Calculated properties

| formula | space group | system | theory | remark | result | experiment |
|---|---|---|---|---|---|---|
| In₅P₄Sb | R3m | - | PBEsol | - | lattice constant a 4.241 Å; cell length c 52.21 Å; density 5.020 g/cc; mean nearest-neighbor separation 2.568 Å; smallest interatomic separation 2.530 Å | - |
| CoCuGeSi(010) surface | Pmn2₁ | 5.6 Å film | WC | - | density of states within about 0.2 eV of the Fermi energy 0.706 states/eV per atom | - |
| β-lead difluoride(111) surface | - | 10.2 Å film | optB88-vdW | doubtful: the cell isn't fully relaxed | ionisation energy 6.81 eV | - |
| niobium(IV) carbide | - | thin (110)-oriented layer, about 13 Å thick, with V for the outermost Nb | PBE | - | calculated band-gap energy 0.00 eV | - |
| Au2InSnSb2 | R3m | (11-20) surface, 7.3 Å film | PBE | - | calculated band-gap energy 0.00 eV | - |
| Hf₃S₂Se₂Te₂ | - | bismuth at the tellurium position (Bi_{Te}) in a sheet, 1 in 6 | PBEsol | - | density of states within about 0.4 eV of the Fermi energy 0.234 states/eV per atom | - |
| vanadium(IV) sulfide | P3̄m1 | ultrathin sheet, 3 layers | PBE+D3(BJ) | - | work function φ 5.52 eV | - |
| Sc₅InN₆ (scandium indium nitride) | C2/m | - | PET-MAD-S 1.6 (machine-learned potential) | - | lowest ω_opt(Γ) (< 0 if imaginary) 135.9 1/cm | - |
| C49 zirconium disilicide(001) surface | - | 5.5 Å film | PBE | doubtful | density of states within about 0.2 eV of the Fermi energy 0.467 states/eV per atom | - |
| Be-Mn-Co compound Be₂MnCo | Fm3̄m | neutral manganese antisite on the beryllium site (Mn_{Be}), 32-atom cell | PBEsol | doubtful | avg. 1NN radial relaxation around the defect (+ outward, − inward) 0.056 Å; largest displacement of a host atom 0.059 Å | - |
| ZrSeTe | R3m | sheet, 3 layers | PBE+D3(BJ) | doubtful | conduction band minimum below the vacuum level 5.23 eV | - |
| YAg3AuIn | R3m | - | PBE | - | density of states within about 0.4 eV of the Fermi energy 0.149 states/eV per atom | - |
| 3R-CuRhO₂ | - | lead at the rhodium position (Pb_{Rh}), 1 in 7 | PBEsol | - | lattice constant a 3.137 Å; cell length c 17.09 Å; doped-site bond distance d_avg, averaged over the 6 nearest neighbours 2.355 Å; ΔV_atom/V_atom 5.216 % | - |
| B20 nickel monosilicide | P2₁3 | neutral nickel monovacancy (V_{Ni}), 32-atom cell | LDA | - | density of states within about 0.4 eV of the Fermi energy 0.381 states/eV per atom | - |
| iron sesquioxide(0001) surface | R3̄c | 4.4 Å film | rigid-ion Morse (force field) | - | surface energy 3.64 J/m^2 | Fe2O3 (haematite, R-3c): mean surface energy = 1.357 J/m² (surface free energy in vacuo) |
| Zr₂TiSe₆ (zirconium titanium selenide) | - | neutral zirconium monovacancy (V_{Zr}) in a sheet, 36-atom cell | PBE | - | out-of-plane distance between the outermost atoms 3.172 Å; avg. 1NN radial relaxation around the defect (+ outward, − inward) -0.027 Å; largest displacement of a host atom 0.111 Å | - |
| Pt₃TeSe₅ | Cm | neutral selenium monovacancy (V_{Se}) (site 4 of 5), 27-atom cell | PBE+D3(BJ) | - | avg. 1NN radial relaxation around the defect (+ outward, − inward) 0.062 Å; largest displacement of a host atom 0.199 Å | - |
| tungsten(IV) sulfide | - | selenium at the sulfur position (Se_{S}) in a sheet, 1 in 24 | HSE06 | doubtful | ionisation energy 6.03 eV | - |
| Al₄P₃As | R3m | indium at the aluminum position (In_{Al}) (site 3 of 4), 1 in 16 | PBE | - | substitution energy E_sub 0.87 eV | - |
| Bi3SbTe6 | - | neutral Te vacancy (site 1 of 6) in a sheet, 20-atom cell | HSE06@PBE | - | conduction band minimum below the vacuum level 4.26 eV | - |
| Al₅P₂As₃(100) surface | I4̄m2 | 5.9 Å film | WC | doubtful: it includes the strain energy of another functional's geometry | surface energy 0.97 J/m^2 | - |
| Co-Ni-Al compound CoNiAl₂ | Pmc2₁ | (010) facet, 9.8 Å film | revPBE | doubtful: it includes the strain energy of another functional's geometry | surface energy 1.99 J/m^2 | - |
| NiSb2O4 | P42/mbc | - | PBEsol | not the ground state | lattice constant a 8.258 Å; cell length c 5.987 Å | a = 8.367, c = 5.922 Å (tetragonal) |
| B3 magnesium selenide(110) surface | - | 16.8 Å film | LDA | - | ionisation energy 6.40 eV | - |
| Sb₄S₄BrI₃ | Pm | neutral sulfur monovacancy (V_{S}) (site 3 of 4), 24-atom cell, from the pure elements | PBE+D3(BJ) | - | formation enthalpy 1.64 eV | - |
| Pt-Ga-Sn compound Pt₉Ga₂Sn | P3̄m1 | - | PBEsol | - | heat of formation -0.44 eV per atom | - |
| rutile chromium(IV) oxide(100) surface | P4₂/mnm | 4.4 Å film | PET-OMat-S (machine-learned potential) | - | surface energy 1.20 J/m^2 | - |
| Ba₂NaOsO₆ (barium sodium osmium oxide) | Fm3̄m | neutral barium monovacancy (V_{Ba}), 30-atom cell, from the pure elements | WC | doubtful: it includes the strain energy of another functional's geometry | formation enthalpy 6.82 eV | - |
| IrCoAl2 | Fm-3m | (110) surface, 12.4 Å film | r²SCAN | - | work function φ 5.00 eV | - |
| Al₇P₂As₅ | R3m | tin at the aluminum position (Sn_{Al}) (site 1 of 7), 1 in 21 | r²SCAN | - | substitution energy E_sub 2.20 eV | - |
| CdMnTe₂ (cadmium manganese telluride) | P3m1 | (112̄0) facet, 4.5 Å film | PBE | not the ground state | ionisation energy 4.96 eV | - |
| calcium pernitride(100) surface | I4/mmm | 7.1 Å film | r2SCAN+D4 | - | density of states within about 0.2 eV of the Fermi energy 0.391 states/eV per atom | - |